r²SCAN predicts that Ag2HgSiS4 (Pmn2_1) has a threshold energy for strong absorption (10 per micrometer) of 2.439 eV, a reflectance R at λ = 589 nm of 24.39 %, a refractive index at 589 nm of 2.929, an extinction coefficient at 589 nm of 0.240, a refractive index at 193 nm of 2.165 and an extinction coefficient at 193 nm of 1.523. PBE0 predicts that PoBiBr (P3m1) (ε_[11-20] = +1%, uniaxial) has a threshold energy for strong absorption (10 per micrometer) of 2.496 eV, a reflectance R at λ = 589 nm of 33.96 %, a refractive index at 589 nm of 3.791, an extinction coefficient at 589 nm of 0.097, a refractive index at 193 nm of 0.551 and an extinction coefficient at 193 nm of 1.984. DD-RSH-CAM gives Ga2Al4P5As (P3m1) (-1.5% biaxial strain parallel to (0001)) a threshold energy for strong absorption (10 per micrometer) of 3.821 eV, a reflectance R at λ = 589 nm of 24.55 %, a refractive index at 589 nm of 2.965, an extinction coefficient at 589 nm of 0.000, a refractive index at 193 nm of 2.286 and an extinction coefficient at 193 nm of 2.987.